First-principles data

Compound & Symmetry & System & Theory & Remark & Result \\
\hline
BaIrPdO6 & P312 & (11-20) surface, 5.2 Å film & DFT-r2SCAN & - & largest on-site spin moment 0.425 μ_B \\
Cs2CrF6 & Fm-3m & (110) surface, 12.6 Å film & DFT-HSE06 & - & largest on-site spin moment 1.938 μ_B \\
VMo2CrO6 & R3 & - & DFT-PBEsol & doubtful & largest on-site spin moment 0.224 μ_B \\
Cs2MnBr6 & - & (111) film, about 12 Å thick (on the ordered crystal's own axes), with Tl for the outermost Cs & N12-SX & - & largest on-site spin moment 2.880 μ_B \\
LiFeSn2O6 & C2/c & - & LDA+U & not the ground state & largest on-site spin moment 4.191 μ_B \\
Sr$_{2}$TiRuO$_{6}$ & Fm$\bar{3}$m, no. 225 & - & DFT-HSE06 & - & largest on-site spin moment 1.506 μ_B \\
SrFeRuO6 & P312 & - & PBEsol+U & doubtful: the cell isn't fully relaxed & largest on-site spin moment 4.044 μ_B; energy relative to the composition-weighted average of SrRu$_{2}$O$_{6}$ and SrFe$_{2}$O$_{6}$ in their P$\bar{3}$1m forms -5.010 meV/atom \\
FrRuF$_{6}$ & R$\bar{3}$m, no. 166 & - & DFT (LDA) & - & largest on-site spin moment 2.026 μ_B \\